DFT results

the gas-phase ligand exchange Ta(CH3O)5 + AlH3 → TaH(CH3O)4 + AlH2(CH3O)
functional: PBE0-D3(BJ)//ωB97X-D3(BJ)
remark: not checked against measurements
enthalpy change of the reaction at 298 K: -9.8 kJ mol⁻¹

gas-phase ligand-exchange reaction GaF3 + SiH2Cl2 → GaClF2 + SiH2ClF
functional: PW6B95-D3(BJ)//ωB97X-D3(BJ)
remark: not checked against measurements
enthalpy change of the reaction at 298 K: -78.7 kJ mol⁻¹

gas-phase reaction SbH2(vinyl) → SbH + C2H4
functional: r²SCAN-D4//PBE0-D3(BJ)
remark: not checked against measurements
reaction enthalpy ΔHr at T = 298 K: 65.2 kJ mol⁻¹

gas-phase reaction Al(CH3CH(CH3)O)I2 → Al(CH3CH(CH3)O)I + I
functional: RPBE//PBE0-D3(BJ)
remark: not checked against measurements
reaction enthalpy ΔrH at T = 298 K: 291.6 kJ mol⁻¹

gas-phase reaction Al(C2H5)2F → Al(C2H5)F + C2H5
functional: r²SCAN+rVV10//PBE0-D3(BJ)
remark: not checked against measurements
reaction enthalpy ΔrH at T = 298 K: 291.0 kJ mol⁻¹

oxidative addition reaction RhCl3 + HI → RhHCl3I in the gas phase
functional: PBE0-D3(BJ)//ωB97X-D3(BJ)
remark: the same calculation in ωB97M-V missed its lab check on transition metals' reaction enthalpies; a ground state's spin is unsure; a species has a lower, rearranged form
enthalpy change of the reaction at 298 K: -44.5 kJ mol⁻¹

gas-phase reaction Ru(EtCp)(dmpd) + H2 → Ru(dmpd)H + EtCpH, dmpd: 2,4-dimethylpentadienyl
functional: ωB97M-V//PBE0-D3(BJ)
remark: not checked against measurements
reaction enthalpy ΔHr at T = 298 K: 300.2 kJ mol⁻¹
free energy change ΔG for the reaction at 298 K, 1 bar: 274 kJ mol⁻¹
free energy change ΔG for the reaction at 500 K, 1 bar: 257 kJ mol⁻¹
free energy change ΔG for the reaction at 700 K, 1 bar: 240 kJ mol⁻¹

gas-phase reaction Ru(cyclo[CHCHCHCHN])(EtCp) + Si(NH2)4 → Ru(EtCp)(NH2) + Si(NH2)3(cyclo[NCHCHCHCH]), second reactant: a molecular model of an amino group; surface modeled: silicon nitride
functional: PW6B95-D3(BJ)//ωB97X-D3(BJ)
remark: not checked against measurements
enthalpy change of the reaction at 298 K: 195.0 kJ mol⁻¹

gas-phase reaction SnH3(SiH3) → SnH2 + SiH4
functional: ωB97M-V//PBE0-D3(BJ)
remark: not checked against measurements
reaction enthalpy ΔHr at T = 298 K: 97.4 kJ mol⁻¹
free energy change ΔG for the reaction at 298 K, 1 bar: 59 kJ mol⁻¹
free energy change ΔG for the reaction at 500 K, 1 bar: 33 kJ mol⁻¹
free energy change ΔG for the reaction at 700 K, 1 bar: 8 kJ mol⁻¹

gas-phase reaction Al(CH3CH(CH2)CH3)2I → Al(CH3CH(CH2)CH3)(CH3)I + CH3CHCH2
functional: CCSD(T)//PBE0-D3(BJ)
remark: not checked against measurements
reaction enthalpy ΔrH at T = 298 K: 79.9 kJ mol⁻¹

the gas-phase reaction Zr(CH3O)(MeCp)2(CH3) → Zr(HCHO)(MeCp)2 + CH4
functional: rev-vdW-DF2//PBE0-D3(BJ)
remark: not checked against measurements
reaction enthalpy ΔrH at T = 298 K: 73.9 kJ mol⁻¹

gas-phase reaction SiH2Br2 + H2O → SiHBr2(OH) + H2
functional: r²SCAN-D4//PBE0-D3(BJ)
reaction enthalpy ΔHr at T = 298 K: -101.0 kJ mol⁻¹

gas-phase ligand-exchange reaction ScCl3 + AlH(CH3)2 → ScHCl2 + Al(CH3)2Cl
functional: PBE0-D3(BJ)//ωB97X-D3(BJ)
remark: not checked against measurements
enthalpy change of the reaction at 298 K: 49.4 kJ mol⁻¹

gas-phase reaction Si(NMe2)3(OMe) → SiH(NMe2)3 + HCHO
functional: ωB97M-V//PBE0-D3(BJ)
remark: not checked against measurements
reaction enthalpy ΔHr at T = 298 K: 207.6 kJ mol⁻¹
free energy change ΔG for the reaction at 298 K, 1 bar: 161 kJ mol⁻¹
free energy change ΔG for the reaction at 500 K, 1 bar: 128 kJ mol⁻¹
free energy change ΔG for the reaction at 700 K, 1 bar: 95 kJ mol⁻¹

gas-phase reaction Co(tmeda)Cl2 → Co(tmeda)Cl + Cl, tmeda: tetramethylethylenediamine
functional: rev-vdW-DF2//PBE0-D3(BJ)
remark: not checked against measurements
reaction enthalpy ΔrH at T = 298 K: 379.7 kJ mol⁻¹

gas-phase reaction AlH2(vinyl) → AlH3 + C2H2
functional: CCSD(T)//PBE0-D3(BJ)
remark: not checked against measurements
reaction enthalpy ΔHr at T = 298 K: 177.8 kJ mol⁻¹